Computed values

Crystal, Functional, Remark, Result
bulk diffusion of Mo in Rh, RPBE, the same calculation in r2SCAN missed its lab check, "activation enthalpy of diffusion, including any defect formation enthalpy 3.69 eV"
Mo diffusion along the Σ7 (21-30)[0001] symmetric tilt grain boundary in hcp Ru, DFT-PBEsol, the same calculation in r2SCAN missed its lab check, Q ∥ [45̄10] (incl. any defect formation) 4.01 eV